{"compound": "clean ruthenium (0001) surface", "system": "reaction MoO2(acac)2 → MoO(acac)2* + O* (MoO2(acac)2 = bis(acetylacetonato)dioxomolybdenum), 1.57 nm² periodic slab, gas held at 10 Pa", "method": "transition-state theory on r2SCAN+rVV10", "remark": "this method missed its lab check on sticking probabilities; a bond of the adsorbed molecule is much longer than in the gas; an unconfirmed saddle; other bonds change too; the product can fall back, so it assumes a further step that takes 1 s; with estimated vibrations", "log10 of the net rate per site in s⁻¹ at 150 °C, ignoring competing reactions": 1.9, "log10 of the net rate per site in s⁻¹ at 250 °C, ignoring competing reactions": 1.5, "log10 of the net rate per site in s⁻¹ at 350 °C, ignoring competing reactions": 1.3, "log10 of the net rate per site in s⁻¹ at 450 °C, ignoring competing reactions": 1.2}